Crystal; Symmetry; System; Theory; Remark; Bulk modulus [GPa]
ordered CdSe0.5Te0.5; R3m, rhombohedral; on the lattice of Hg2SeTe; PBEsol; -; 42
Ge7C; P-43m, cubic; -; PBE; -; 71
ordered Na0.5Li0.5LaSn2O6; Pm, monoclinic; -; MACE-MPA-0 (machine-learned potential); -; 129
Th2BiO2I; P4mm, tetragonal; -; MACE-MPA-0 (machine-learned potential); -; 54
In2GaP3; P3m1, trigonal; -; PET-OMat-S (machine-learned potential); -; 62
HfW2Mo3N6; P-3m1; -; PET-OMAD-S (machine-learned potential); -; 335
Si3CO8; P1, triclinic; -; MACE-MPA-0 (machine-learned potential); -; 46
LaMoGe3; P63/mmc, hexagonal; -; MACE-MPA-0 (machine-learned potential); -; 113
ordered HfNiGe0.5Si1.5; Pm, monoclinic; -; SevenNet-l3i5 (machine-learned potential); doubtful: it relaxed to a cell whose proportions differ from the given one's by over 8%; 137
Ge7SeTe6; R3; -; PBEsol; -; 41
NiAuSn8; C222, orthorhombic; -; MACE-MPA-0 (machine-learned potential); -; 54
ordered ZrSe0.5S0.5; Imm2, orthorhombic; -; PET-MAD-S 1.6 (machine-learned potential); -; 122